Computed values

Q: What does GGA-PBEsol give for Cd3PbSe4 (Amm2, no. 38)?
A: The lowest optical phonon frequency at Γ (imaginary shown as negative) is 10.34 cm^-1.

Task: estimate the SevenNet-l3i5 (machine-learned potential) result for IrSn2 (Fm-3m, no. 225).
Answer: lowest optical phonon frequency at Γ (imaginary shown as negative) 91.79 cm^-1

Q: What does GGA-PBE give for Ge (P43212) (-1.2% uniaxial strain along [110])?
A: The lowest optical phonon frequency at Γ (imaginary shown as negative) is 48.98 cm^-1.

Task: estimate the r²SCAN result for TaAl (Cmmm, no. 65).
Answer: lowest optical phonon frequency at Γ (imaginary shown as negative) 191.5 cm^-1

Task: estimate the PET-OMat-S (machine-learned potential) result for α-GeTe (R3m).
Answer: lowest optical phonon frequency at Γ (imaginary shown as negative) 97.53 cm^-1

Task: estimate the MACE-MPA-0+D3(BJ) (machine-learned potential) result for ordered In0.75Ga0.25P (P-43m, no. 215).
Answer: lowest optical phonon frequency at Γ (imaginary shown as negative) 65.56 cm^-1

Task: estimate the GGA-PBEsol result for Cu2GaScO4 (P-3m1).
Answer: lowest optical phonon frequency at Γ (imaginary shown as negative) 42.97 cm^-1

Q: What does LDA give for InGaSeTe (R3m) (-3% biaxial strain in the (0001) plane)?
A: The lowest optical phonon frequency at Γ (imaginary shown as negative) is 41.72 cm^-1.